Sn3ZnO4 (#38), two-dimensional structure, 1 layer
functional: HSE06+D3
average nearest-neighbor distance ⟨d_NN⟩: 2.085 angstrom
distance between the outermost atomic planes: 2.371 angstrom
lattice parameter a: 3.969 angstrom
lattice parameter b: 7.320 angstrom

Zr2RuPt3Si4 (#115), point defect Sc_Zr, 1 in 8
functional: HSE06 hybrid DFT
substitution energy: 0.12 eV

AgGa6Sn (#123), point defect V_Ga[0] (next to 2 Ag, 8 Ga and 2 Sn), 32-atom cell
functional: vdW-DF2
N(E) within ~0.4 eV of E_F: 0.431 states/eV per atom

Pt13Ni3 (Amm2)
functional: DFT-LDA
N(E) within ~0.4 eV of E_F: 1.533 states/eV per atom
near-E_F spin polarization: -20.23 %
largest atomic spin magnetic moment: 0.782 μ_B

Pd3In (Pm-3m), Zn substituting for In, 1 in 8
functional: HSE12s
N(E) within ~0.4 eV of E_F: 0.511 states/eV per atom

Cd2Zn3S3Se2 (#160), (11-20) surface plane, 6.0 Å film
functional: PET-OMat-S+D3(BJ) (machine-learned potential)
γ_surf: 0.53 J/m2

Mo2S2SeTe, two-dimensional structure
functional: HSE06 hybrid DFT
calculated maximum gap around the Fermi energy: 1.955 eV
calculated energy separation between the highest filled and lowest empty states: 1.955 eV

Sc3PTe (#11), (010) surface plane, 5.8 Å film
functional: r²SCAN+SOC
remark: doubtful: it includes the strain energy of another functional's geometry
γ_surf: 1.30 J/m2

Pb3SnSeTe3 (Pmm2), neutral Te-on-Sn antisite, 32-atom cell, from the pure elements
functional: OFR2
remark: doubtful: it includes the strain energy of another functional's geometry
energy of formation: 1.45 eV

AgNiTe2 (#166), point defect Mg_Ag, 1 in 7
functional: PET-OMat-S (machine-learned potential)
substitution energy: -0.94 eV

GeTe, sheet
functional: HSE06 hybrid DFT
electron affinity χ: 3.74 eV

FePt6Cu (#225)
functional: PBEsol+DMFT
remark: not the ground state
largest local d moment surviving at long times in the paramagnet: 2.941 μ_B
maximum short-time (τ = 0) d-shell moment: 3.095 μ_B

Ti2Ta2C3 (#2)
functional: DFT (PBEsol)
V/N: 11.8 Å^3/atom

half-Heusler TiPtGe (F-43m), Na substituting for Pt, 1 in 8
functional: HSE06 hybrid DFT
remark: doubtful: it includes the strain energy of another functional's geometry
substitution energy: 7.49 eV

Cd4ZnSSe4 (#160), (11-20) surface plane, 8.4 Å film
functional: HISS
E_vac − E_VBM: 6.66 eV

Nb2CN (#36), point defect As_N, 1 in 8
functional: r²SCAN+SOC
remark: doubtful: it includes the strain energy of another functional's geometry
substitution energy: 3.87 eV

ordered AgCl0.5Br0.5 (#42), (110) surface plane, 8.1 Å film
functional: HSE06 hybrid DFT
calculated min. direct gap: 3.481 eV

PdSi3P2 (#1)
functional: HSE06 hybrid DFT
calculated maximum gap around the Fermi energy: 0.364 eV
calculated energy separation between the highest filled and lowest empty states: 0.364 eV

Au6Ag5Sn (C2/m), (010) surface, 13.1 Å film
functional: DFT (PBEsol)
N(E) within ~0.2 eV of E_F: 0.285 states/eV per atom

B-niobium pentoxide (#15), point defect Y_Nb, 8.33% Y
functional: HSE06 hybrid DFT
remark: doubtful
calculated maximum gap around the Fermi energy: 2.082 eV
experimental value: Nb2O5 (phase not stated): band gap 3.4 eV (n-type)

MgTiPt6 (#123), point defect Nb_Ti, 1 in 4
functional: r2SCAN meta-GGA
N(E) within ~0.4 eV of E_F: 0.537 states/eV per atom

FeCo4 (R-3m)
functional: optB88-vdW
N(E) within ~0.2 eV of E_F: 1.149 states/eV per atom
near-E_F spin polarization: -74.24 %
largest atomic spin magnetic moment: 2.595 μ_B

Mg5Sb (#65), (100) surface plane, 6.6 Å film
functional: HSE06 hybrid DFT
calculated band-gap energy: 0.00 eV

Co8N (Fm-3m)
functional: r2SCAN meta-GGA
N(E) within ~0.4 eV of E_F: 0.831 states/eV per atom
near-E_F spin polarization: -67.11 %
largest atomic spin magnetic moment: 2.084 μ_B